First-principles data

When LaPd2Zn5 (Immm) is calculated with r2SCAN meta-GGA, the calculated energy gap is 0.00 eV.
When monoclinic Sr2Ca2Ni3C5 (strontium calcium nickel carbide) (C2/m) is calculated with r2SCAN meta-GGA, the calculated energy gap is 0.00 eV.